Calculated properties

We ran DFT-LDA on Al2AgCu5 (P4/mmm) (remark: doubtful: it includes the strain energy of another functional's geometry) and found that its ΔEf is -0.1 eV/atom.
When ZnHg2Cd2S5 (I-4m2) is calculated with HSE06 hybrid DFT, the lattice parameter a is 4.093 Å, the c is 29.21 Å, the volumetric mass density is 5.781 g/cm3, the average nearest-neighbor distance ⟨dNN⟩ is 2.497 Å, the shortest S–neighbor distance in the first coordination shell is 2.388 Å and the d_max from S to its first coordination shell is 2.556 Å.
When Zn4PbTe2Se3 (Cm) is calculated with DFT (PBEsol), the direction-averaged hole mass mh (harmonic mean) is 0.775 m₀, the Hill-averaged shear modulus GH is 14.44 GPa, the polycrystalline Young's modulus (Hill) is 38.96 GPa, the Voigt-Reuss-Hill Poisson ratio ν_VRH is 0.349 and the isotropic aggregate VP is 3.230 km s⁻¹.
When PbSc4Ge3 (Cm) is calculated with PET-OMAD-S (machine-learned potential), the Hill-averaged shear modulus GH is 47.56 GPa, the polycrystalline Young's modulus (Hill) is 120.5 GPa, the largest normal-mode wavenumber at the simulation cell's Brillouin-zone center is 273.0 1/cm, the ΔH_mix relative to ScPb (Cmcm) and ScGe (Cmcm) is 71.68 meV atom⁻¹, the Voigt-Reuss-Hill Poisson ratio ν_VRH is 0.267 and the isotropic aggregate VP is 4.890 km s⁻¹.